Calculations on the gas-phase reaction [ZnHI]2 → 2 ZnHI with r²SCAN-D4//PBE0-D3(BJ) (remark: not checked against measurements) yield a dissociation enthalpy at 298 K of 65.9 kJ/mol. With PBE0-D3(BJ), we obtain for the gas-phase reaction [In(OMe)]2 → 2 In(OMe) (remark: not checked against measurements) a dissociation enthalpy at 298 K of 149.4 kJ/mol and a reaction entropy at 298 K and 1 bar of 170 J/(mol K). Calculations on the gas-phase reaction [InCl2(OEt)]2 → 2 InCl2(OEt) with ωB97M-V//PBE0-D3(BJ) (remark: not checked against measurements) yield a dissociation enthalpy at 298 K of 245.7 kJ/mol, a Gibbs energy of reaction at 298 K and 1 bar of 183 kJ/mol, a Gibbs energy of reaction at 500 K and 1 bar of 138 kJ/mol and a Gibbs energy of reaction at 700 K and 1 bar of 94 kJ/mol. With PBE0-D3(BJ), we obtain for the gas-phase reaction [MoH5]2 → 2 MoH5 (remark: not checked against measurements) a dissociation enthalpy at 298 K of 309.5 kJ/mol and a reaction entropy at 298 K and 1 bar of 193 J/(mol K). With ωB97M(2)//PBE0-D3(BJ), we obtain for the gas-phase reaction [Ca(OH)2]2 → 2 Ca(OH)2 (remark: not checked against measurements) a dissociation enthalpy at 298 K of 258.0 kJ/mol. Calculations on the gas-phase reaction [HfCl4]2 → 2 HfCl4 with CCSD(T)//PBE0-D3(BJ) (remark: not checked against measurements) yield a dissociation enthalpy at 298 K of 37.5 kJ/mol. Calculations on the gas-phase reaction [YH3]2 → 2 YH3 with CCSD(T)//PBE0-D3(BJ) (remark: not checked against measurements) yield a dissociation enthalpy at 298 K of 284.7 kJ/mol. Calculations on the gas-phase reaction [Ta(OMe)5]2 → 2 Ta(OMe)5 with r²SCAN-D4//PBE0-D3(BJ) (remark: not checked against measurements) yield a dissociation enthalpy at 298 K of 144.1 kJ/mol. With ωB97M-V//PBE0-D3(BJ), we obtain for the gas-phase reaction [InMe2(OiPr)]2 → 2 InMe2(OiPr) (remark: not checked against measurements) a dissociation enthalpy at 298 K of 217.4 kJ/mol, a Gibbs energy of reaction at 298 K and 1 bar of 151 kJ/mol, a Gibbs energy of reaction at 500 K and 1 bar of 105 kJ/mol and a Gibbs energy of reaction at 700 K and 1 bar of 60 kJ/mol. Calculations on the gas-phase reaction Ti2Br8 → 2 TiBr4 with r²SCAN+rVV10//PBE0-D3(BJ) (remark: not checked against measurements) yield a dissociation enthalpy at 298 K of 10.6 kJ/mol. Calculations on the gas-phase reaction [Cd(NH2)2]2 → 2 Cd(NH2)2 with CCSD(T)//PBE0-D3(BJ) (remark: not checked against measurements) yield a dissociation enthalpy at 298 K of 123.0 kJ/mol. Calculations on the gas-phase reaction [In(NCO)3]2 → 2 In(NCO)3 with ωB97M(2)//PBE0-D3(BJ) (remark: not checked against measurements) yield a dissociation enthalpy at 298 K of 180.7 kJ/mol. Calculations on the gas-phase reaction Al2Cl6 → 2 AlCl3 with r²SCAN-D4//PBE0-D3(BJ) yield a dissociation enthalpy at 298 K of 129.8 kJ/mol. Calculations on the gas-phase reaction [AlMe2(NMe2)]2 → 2 AlMe2(NMe2) with r²SCAN-D4//PBE0-D3(BJ) (remark: not checked against measurements) yield a dissociation enthalpy at 298 K of 227.8 kJ/mol. Calculations on the gas-phase reaction [Zr(NH2)4]2 → 2 Zr(NH2)4 with ωB97M(2)//PBE0-D3(BJ) (remark: not checked against measurements) yield a dissociation enthalpy at 298 K of 167.3 kJ/mol. With PBE0-D3(BJ), we obtain for the gas-phase reaction [CoBr2]2 → 2 CoBr2 (remark: not checked against measurements; a ground state's spin is unsure) a dissociation enthalpy at 298 K of 125.9 kJ/mol and a reaction entropy at 298 K and 1 bar of 149 J/(mol K). With ωB97M-V//PBE0-D3(BJ), we obtain for the gas-phase reaction [ZnMe(OH)]2 → 2 ZnMe(OH) (remark: not checked against measurements) a dissociation enthalpy at 298 K of 140.3 kJ/mol, a Gibbs energy of reaction at 298 K and 1 bar of 92 kJ/mol, a Gibbs energy of reaction at 500 K and 1 bar of 58 kJ/mol and a Gibbs energy of reaction at 700 K and 1 bar of 24 kJ/mol. Calculations on the gas-phase reaction [GeH2]2 → 2 GeH2 with ωB97M-V//PBE0-D3(BJ) (remark: not checked against measurements; unsure, as CCSD(T) disagrees) yield a dissociation enthalpy at 298 K of 156.8 kJ/mol, a Gibbs energy of reaction at 298 K and 1 bar of 113 kJ/mol, a Gibbs energy of reaction at 500 K and 1 bar of 83 kJ/mol and a Gibbs energy of reaction at 700 K and 1 bar of 55 kJ/mol. With ωB97M(2)//PBE0-D3(BJ), we obtain for the gas-phase reaction [Mg(OiPr)2]2 → 2 Mg(OiPr)2 (remark: not checked against measurements) a dissociation enthalpy at 298 K of 292.5 kJ/mol. With ωB97M-V//PBE0-D3(BJ), we obtain for the gas-phase reaction [Cu(iPr-amd)]2 → 2 Cu(iPr-amd) (iPr-amd: N,N'-diisopropylacetamidinato) (remark: not checked against measurements; the functionals disagree widely) a dissociation enthalpy at 298 K of 393.8 kJ/mol, a Gibbs energy of reaction at 298 K and 1 bar of 320 kJ/mol, a Gibbs energy of reaction at 500 K and 1 bar of 269 kJ/mol and a Gibbs energy of reaction at 700 K and 1 bar of 219 kJ/mol. Calculations on the gas-phase reaction Nb3F15 → 3 NbF5 with optB88-vdW//PBE0-D3(BJ) (remark: not checked against measurements) yield a dissociation enthalpy at 298 K of 161.3 kJ/mol. Calculations on the gas-phase reaction [AlH2(OEt)]2 → 2 AlH2(OEt) with PBE0-D3(BJ) (remark: not checked against measurements) yield a dissociation enthalpy at 298 K of 247.7 kJ/mol and a reaction entropy at 298 K and 1 bar of 200 J/(mol K). Calculations on the gas-phase reaction [Zn(CF3)2]2 → 2 Zn(CF3)2 with r²SCAN-D4//PBE0-D3(BJ) (remark: not checked against measurements; the dimer is a loose pair) yield a dissociation enthalpy at 298 K of 49.4 kJ/mol. With ωB97M-V//PBE0-D3(BJ), we obtain for the gas-phase reaction [Sr(NEt2)2]2 → 2 Sr(NEt2)2 (remark: not checked against measurements) a dissociation enthalpy at 298 K of 240.3 kJ/mol, a Gibbs energy of reaction at 298 K and 1 bar of 164 kJ/mol, a Gibbs energy of reaction at 500 K and 1 bar of 113 kJ/mol and a Gibbs energy of reaction at 700 K and 1 bar of 64 kJ/mol. Calculations on the gas-phase reaction [Ti(NEtMe)4]2 → 2 Ti(NEtMe)4 with ωB97M-V//PBE0-D3(BJ) (remark: not checked against measurements; the dimer is a loose pair) yield a dissociation enthalpy at 298 K of 35.8 kJ/mol, a Gibbs energy of reaction at 298 K and 1 bar of -26 kJ/mol, a Gibbs energy of reaction at 500 K and 1 bar of -72 kJ/mol and a Gibbs energy of reaction at 700 K and 1 bar of -118 kJ/mol. Calculations on the gas-phase reaction [Cu(OtBu)]2 → 2 Cu(OtBu) with ωB97M-V//PBE0-D3(BJ) (remark: not checked against measurements; unsure, as CCSD(T) disagrees) yield a dissociation enthalpy at 298 K of 222.1 kJ/mol, a Gibbs energy of reaction at 298 K and 1 bar of 165 kJ/mol, a Gibbs energy of reaction at 500 K and 1 bar of 125 kJ/mol and a Gibbs energy of reaction at 700 K and 1 bar of 86 kJ/mol. With PBE0-D3(BJ), we obtain for the gas-phase reaction [V(vinyl)4]2 → 2 V(vinyl)4 (remark: not checked against measurements; a ground state's spin is unsure; a species has a lower, rearranged form) a dissociation enthalpy at 298 K of 38.9 kJ/mol and a reaction entropy at 298 K and 1 bar of 258 J/(mol K). With ωB97M-V//PBE0-D3(BJ), we obtain for the gas-phase reaction [V(OMe)4]2 → 2 V(OMe)4 (remark: not checked against measurements; a ground state's spin is unsure) a dissociation enthalpy at 298 K of 110.3 kJ/mol, a Gibbs energy of reaction at 298 K and 1 bar of 37 kJ/mol, a Gibbs energy of reaction at 500 K and 1 bar of -7 kJ/mol and a Gibbs energy of reaction at 700 K and 1 bar of -48 kJ/mol. Calculations on the gas-phase reaction Al2(CH3CH2CH2CH2)2(CH3)4 → 2 Al(CH3CH2CH2CH2)(CH3)2 with RPBE//PBE0-D3(BJ) (remark: not checked against measurements) yield a dissociation enthalpy at 298 K of 35.3 kJ/mol. With r²SCAN-D4//PBE0-D3(BJ), we obtain for the gas-phase reaction [V(iPr)4]2 → 2 V(iPr)4 (remark: not checked against measurements; a ground state's spin is unsure; the dimer is a loose pair) a dissociation enthalpy at 298 K of 14.8 kJ/mol. With ωB97M-V//PBE0-D3(BJ), we obtain for the gas-phase reaction [GaH]2 → 2 GaH (remark: not checked against measurements) a dissociation enthalpy at 298 K of 108.0 kJ/mol, a Gibbs energy of reaction at 298 K and 1 bar of 72 kJ/mol, a Gibbs energy of reaction at 500 K and 1 bar of 47 kJ/mol and a Gibbs energy of reaction at 700 K and 1 bar of 23 kJ/mol. Calculations on the gas-phase reaction [Ta(OEt)5]2 → 2 Ta(OEt)5 with ωB97M-V//PBE0-D3(BJ) (remark: not checked against measurements) yield a dissociation enthalpy at 298 K of 175.7 kJ/mol, a Gibbs energy of reaction at 298 K and 1 bar of 102 kJ/mol, a Gibbs energy of reaction at 500 K and 1 bar of 52 kJ/mol and a Gibbs energy of reaction at 700 K and 1 bar of 4 kJ/mol.